{"formula": "MnAlB", "sg": "C2/m, #12", "case": "(0 1 0) face, 5.8 Å thick film", "xc": "r²SCAN+rVV10", "density of states within about 0.2 eV of the Fermi level [states/eV per atom]": 0.299, "spin polarisation near the Fermi level [%]": -67.65, "largest spin moment on one atom [μB]": 3.050}
{"formula": "YLuCu2C2", "sg": "Fmmm, #69", "xc": "r2SCAN meta-GGA", "volume [Å³/atom]": 15.3}